Calculated properties

| Compound | Symmetry | Case | Method | Remark | Defect formation energy [eV] |
|---|---|---|---|---|---|
| C2Nb4SiSn | P-6m2 | neutral Nb-on-Si antisite defect (Nb_Si), 32-atom cell, from the pure elements | GGA-PBEsol | - | 2.80 |
| BiS2Sc4 | P21/m | neutral Bi-on-Sc antisite defect (Bi_Sc) (4-fold site), 28-atom cell, from the pure elements | PET-OMat-S (machine-learned potential) | - | 3.14 |
| Al2C4NbTi5 | P3m1 | neutral Ti-on-Al antisite defect (Ti_Al) (next to 6 Al, 3 Nb and 3 Ti), 48-atom cell, from the pure elements | HSE | doubtful: it includes the strain energy of another functional's geometry | 1.24 |
| L13 CuPt3 | - | neutral Cu-on-Pt antisite defect (Cu_Pt) (next to 4 Cu and 8 Pt), 32-atom cell, Cu-rich | r2SCAN+SOC | doubtful: it includes the strain energy of another functional's geometry | -0.19 |
| Al3Hf12Mg | P4/mmm | neutral Al-on-Hf antisite defect (Al_Hf) (site 2 of 5), 32-atom cell, from the pure elements | r2SCAN+D3(BJ) | - | -0.40 |
| Ta4IrC2 | Cmcm | neutral Ta-on-Ir antisite, 42-atom cell, from the pure elements | HSE | doubtful: it includes the strain energy of another functional's geometry | 2.42 |
| C2K2MgO6 | R-3m | neutral O vacancy (V_O), 33-atom cell, from the pure elements | r²SCAN | doubtful: it includes the strain energy of another functional's geometry | 5.10 |
| Mg5Zn2In | Fmmm | neutral Mg vacancy (4-fold site), 32-atom cell, from the pure elements | MS1 | doubtful: it includes the strain energy of another functional's geometry | 1.14 |